Computed values

α-cristobalite SiO2(101) with 4.9 single silanols per nm², reaction O-H* + GeCl4 + pyridine → O-GeCl3* + pyridine·HCl (first ligand exchange), 1.63 nm² cell
functional: r²SCAN+rVV10
remark: not checked against measurements
E_ads of both molecules co-adsorbed before reaction, negative when bound: -1.40 eV
energy of the separated products relative to the separated reactants: -0.33 eV
E_rxn at the preferred site among those considered (non-interacting reactants to non-interacting products): -0.53 eV
energy of reaction with all products still adsorbed, relative to the isolated reactants: -1.68 eV
energy required to desorb the gaseous product: 1.35 eV